Simulation summary

| Formula | Case | Theory | Remark | Energy of the heaped or upright form less the flat-lying form [eV] |
|---|---|---|---|---|
| a 4-atom W cluster on α-cristobalite SiO2(101) with 4.9 single silanols per nm² | unreacted with the surface | r2SCAN+rVV10 | this method missed its lab check; may include a change of the surface itself; rests on an intact structure that is metastable against reacting with the surface | 0.24 |
| Ir_6 cluster on 1L-WSe₂ | adsorbed without reacting with the surface | rev-vdW-DF2 | the same calculation in r2SCAN+rVV10 missed its lab check; the program warned about an electronic state | -1.34 |
| 4-atom Ta cluster on the bare TiN(100) surface | adsorbed without reacting with the surface | r2SCAN+rVV10 | this method missed its lab check; the program warned about an electronic state | 2.70 |
| Ag ad-cluster of 4 atoms on Cu(111) | adsorbed without reacting with the surface | DFT-PBEsol | the same calculation in r2SCAN+rVV10 missed its lab check | 0.66 |
| 4-atom manganese nucleus on the clean monoclinic HfO₂(1̄11) surface | adsorbed without reacting with the surface | rev-vdW-DF2 | the same calculation in r2SCAN+rVV10 missed its lab check; its magnetic state differs between methods | -0.12 |
| 6-atom Al cluster on clean Si(100), p(2×2) asymmetric-dimer reconstruction | adsorbed without reacting with the surface | DFT-PBEsol | the same calculation in r2SCAN+rVV10 missed its lab check; the flat form isn't level | 1.22 |
| Pt_6 adsorbed on pristine β-Si₃N₄(0001) | adsorbed without reacting with the surface | HSE06+D3(BJ)//r2SCAN+rVV10 | the same calculation in r2SCAN+rVV10 missed its lab check; the surface is metastable, as it has a lower form; the flat form isn't level | 1.43 |
| Ni_4 cluster on 1L-MoS₂ | adsorbed without reacting with the surface | HSE06+D3(BJ)//r2SCAN+rVV10 | the same calculation in r2SCAN+rVV10 missed its lab check; the program warned about an electronic state | 0.07 |